DFT results

amorphous In-Ga-Zn oxide (In:Ga:Zn = 10:1:1), O atom (bonded to 2 In and 1 Zn; 3.72 Å from the defect) at interstitial H (charge -1; as a hydroxyl; nearest metals Zn at 2.3 Å, Ga at 2.4 Å, In at 2.6 Å, In at 2.6 Å and In at 2.9 Å)
functional: r2SCAN
remark: such values missed their lab check; a learned potential made the glass; it may ionize in a larger cell; metals trap two of the electrons, and in HSE06 such forms are almost never as stable as charge +1; includes a lasting rearrangement of the glass
¹⁷O QCC (C_Q): 5.56 MHz
electric-field-gradient (EFG) asymmetry η: 0.22